Calculated properties

According to HSE06+D3(BJ)//r2SCAN+rVV10, a 2-atom W cluster on β-Si3N4(10-10) with 4.5 NH2 and 4.5 NH per nm² (lowest form found, unreacted with the surface) (remark: the same calculation in r2SCAN+rVV10 missed its lab check; may include a change of the surface itself; rests on an intact structure that is metastable against reacting with the surface) has a binding energy per atom relative to isolated adatoms (positive = bound) of 1.88 eV and a reaction energy for cluster(N) → cluster(N−1) + isolated adatom, all adsorbed of 3.75 eV.
According to rev-vdW-DF2, Cu_3 cluster on Si(111):H with each top-layer Si atom bonded to one H (best structure from the search, no reaction with the substrate) (remark: the same calculation in r2SCAN+rVV10 missed its lab check; an atom lies within the surface; includes the cost of raising sunken adatoms to the surface; rests on an intact structure that is metastable against reacting with the surface) has a binding energy per atom relative to isolated adatoms (positive = bound) of 0.29 eV and a reaction energy for cluster(N) → cluster(N−1) + isolated adatom, all adsorbed of 0.63 eV.
According to r2SCAN+rVV10, a 4-atom Pt cluster on W(110) (lowest form found, unreacted with the surface) (remark: this method missed its lab check) has a binding energy per atom relative to isolated adatoms (positive = bound) of 0.14 eV, a reaction energy for cluster(N) → cluster(N−1) + isolated adatom, all adsorbed of 0.26 eV, a formation energy per atom relative to the bulk metal of -0.92 eV, an Eb/n relative to isolated gas-phase atoms (positive = bound) of 7.02 eV and a fragmentation energy into adsorbed clusters of 2 and 2 atoms of 0.44 eV.
At the r2SCAN+rVV10 level, a 3-atom Co cluster on monolayer WSe2 (lowest form found, unreacted with the surface) (remark: this method missed its lab check; rests on an intact structure that is metastable against reacting with the surface) shows a binding energy per atom relative to isolated adatoms (positive = bound) of 0.60 eV and an Eb/n relative to isolated gas-phase atoms (positive = bound) of 2.31 eV.